Crystal & System & Theory & Remark & Computed mean energy of the majority-spin Ga p level in the gap (above the valence band edge) [eV] & Computed bottom of the majority-spin Ga p level in the gap (above the valence band edge) [eV] & Computed top of the majority-spin Ga p level in the gap (above the valence band edge) [eV] & Filling of the majority-spin Ga p level in the gap [%] & Share on Ga of the majority-spin Ga p level in the gap [%] \\
\hline
4H-SiC:Ga (P63mc, 1.56% of C sites, [Ga] = 7.6×10²⁰ cm⁻³) & dopants: neutral and periodic, site: hexagonal, neighbors: 4 Si, lattice: undoped r2SCAN, site symmetry: 3m, SOC: off & HSE06 on r2SCAN geometries & not checked against measurements; another form is close in energy, and other methods may prefer it & 0.83 & 0.60 & 1.08 & 100 & 30 \\
Ga-substituted 3C-SiC (F-43m, 0.926% of the C sublattice, dopant concentration 4.5×10²⁰ cm⁻³) & non-SOC calculation, ordered array of neutral impurities, host at its undoped r2SCAN lattice constants & LAK on r2SCAN geometries & not checked against measurements & 0.85 & 0.81 & 0.90 & 100 & 29 \\
4H-SiC (space group P6₃mc) in which Ga replaces 2.08% of the C atoms (1.0×10²¹ cm⁻³) & dopants: neutral and periodic, site: hexagonal, neighbors: 4 Si, lattice: undoped r2SCAN, site symmetry: 3m, SOC: off & HSE06 on r2SCAN geometries & not checked against measurements; another form is close in energy, and other methods may prefer it; the valence band edge is ill-defined & 0.69 & 0.62 & 0.80 & 100 & 29 \\